At the MACE-MPA-0 (machine-learned potential) level, the (100) face of BaIrNiSi2 (barium iridium nickel silicide) (I-4m2, #119) (slab thickness = 4.0 Å) shows an E_surf of 1.02 J/m².
At the SevenNet-0 (machine-learned potential) level, the (010) face of Ca3Pt4Si2 (calcium platinum silicide) (C2/m, #12) (slab thickness = 4.2 Å) shows an E_surf of 0.92 J/m².
At the DFT-r2SCAN level, the (11-20) face of Zr2S3 (zirconium sulfide) (R-3, #148) (slab thickness = 6.1 Å) shows an E_surf of 0.72 J/m².
According to PET-MAD-S 1.6 (machine-learned potential), intermetallic SrMg2Zn2In2 (11-20) (R-3m, #166) (slab thickness = 6.9 Å) has an E_surf of 0.74 J/m².
At the r2SCAN+rVV10+SOC level, the (11-20) surface of ScPt4Al3 (R-3m) (10.7 Å film) (remark: doubtful: it includes the strain energy of another functional's geometry) shows an E_surf of 1.86 J/m².
According to DFT-r2SCAN, the (001) face of FrVTe2 (francium vanadium telluride) (C2/c, #15) (slab thickness = 8.5 Å) has an E_surf of 0.37 J/m².
According to LAK, the (110) face of Li2CaI4 (lithium calcium iodide) (C2/m, #12) (slab thickness = 17.3 Å) (remark: doubtful: it includes the strain energy of another functional's geometry) has an E_surf of 0.23 J/m².
At the TM level, the (001) surface of ZrTiAg (P4/nmm) (9.3 Å film) (remark: doubtful: it includes the strain energy of another functional's geometry) shows an E_surf of 1.70 J/m².
According to PET-OMat-S (machine-learned potential), Ti4SnPN2 (11-20) (P-6m2, #187) (slab thickness = 7.8 Å) has an E_surf of 1.69 J/m².
At the DFT (LDA) level, the (10-10) surface of ZrNi2Si (P63/mmc) (10.2 Å film) (remark: doubtful: it includes the strain energy of another functional's geometry) shows an E_surf of 2.99 J/m².
According to PET-MAD-S 1.6 (machine-learned potential), the (010) surface of In4GaTe5 (Immm) (6.1 Å film) has an E_surf of 0.18 J/m².
According to DFT-PBEsol, intermetallic CoPt3Cu3 (11-20) (R3m, #160) (slab thickness = 6.6 Å) has an E_surf of 2.11 J/m².
According to r2SCAN+SOC, the (101) surface of TaAl6 (I4/mmm) (8.4 Å film) has an E_surf of 1.48 J/m².
At the DFT (LDA) level, ordered Cd0.8Zn0.2S0.2Se0.8 (11-20) (R3m, #160) (slab thickness = 8.4 Å) (remark: doubtful: it includes the strain energy of another functional's geometry) shows an E_surf of 0.42 J/m².
At the r2SCAN+D3(BJ) level, intermetallic MgW4Ir5 (110) (P4/mmm, #123) (slab thickness = 3.9 Å) (remark: doubtful: it includes the strain energy of another functional's geometry) shows an E_surf of 3.58 J/m².
According to MACE-MPA-0 (machine-learned potential), intermetallic RuRhAl2 (110) (Fm-3m, #225) (slab thickness = 8.4 Å) has an E_surf of 2.28 J/m².